Compound, Symmetry, Case, Method, Result
orthorhombic Ti2HfSiO8, Immm, -, SevenNet-0+D3(BJ) (machine-learned potential), lowest optical phonon at the zone centre (negative if imaginary) 97.97 cm⁻¹
trigonal Zn2CdSeTe2, P3m1, -, r2SCAN, lowest optical phonon at the zone centre (negative if imaginary) 31.24 cm⁻¹
rhombohedral Ba2AuP (barium gold phosphide), R3m, -, WC, lowest optical phonon at the zone centre (negative if imaginary) 63.27 cm⁻¹
rhombohedral ScInTe2 (scandium indium telluride), R-3m, -, HISS, lowest optical phonon at the zone centre (negative if imaginary) 46.90 cm⁻¹
In7GaAs4Sb4, Pm, -, PET-OMat-S (machine-learned potential), lowest optical phonon at the zone centre (negative if imaginary) 19.80 cm⁻¹
orthorhombic Pb2MgSeTe2, Immm, -, r2SCAN, lowest optical phonon at the zone centre (negative if imaginary) -132.4 cm⁻¹
orthorhombic ordered Sc0.6In0.4N, Immm, -, PBEsol, lowest optical phonon at the zone centre (negative if imaginary) 110.0 cm⁻¹
tetragonal In3AgAs2S2, P-4m2, -, LDA, lowest optical phonon at the zone centre (negative if imaginary) 36.21 cm⁻¹
trigonal Rb2LiMnH6 (rubidium lithium manganese hydride), P-3m1, -, LDA, lowest optical phonon at the zone centre (negative if imaginary) 59.49 cm⁻¹
tetragonal Ce-Ir-Al-Ga compound CeIrAl4Ga2, P4/mmm, -, r2SCAN, lowest optical phonon at the zone centre (negative if imaginary) 74.22 cm⁻¹
triclinic AlGaMgSe3Te, P1, -, PBEsol, lowest optical phonon at the zone centre (negative if imaginary) 67.18 cm⁻¹; mean electronic relative permittivity 6.780; long-wavelength refractive index (mean over directions) 2.604
tetragonal Mg-Ta-Pd compound MgTaPd6, P4/mmm, -, r2SCAN, lowest optical phonon at the zone centre (negative if imaginary) 105.2 cm⁻¹
BeHg2ZnTe4, P-4m2, -, PBEsol, lowest optical phonon at the zone centre (negative if imaginary) 25.39 cm⁻¹
orthorhombic C12H14Ru, P2_12_12_1, external pressure of 1.5 GPa, rVV10, lowest optical phonon at the zone centre (negative if imaginary) 40.95 cm⁻¹
cubic Rh-Pt-Ni-Ga compound RhPtNiGa, F-43m, -, LDA, lowest optical phonon at the zone centre (negative if imaginary) 138.2 cm⁻¹
rhombohedral Al6GaSb4As3, R3m, -, PET-MAD-S 1.6 (machine-learned potential), lowest optical phonon at the zone centre (negative if imaginary) 31.50 cm⁻¹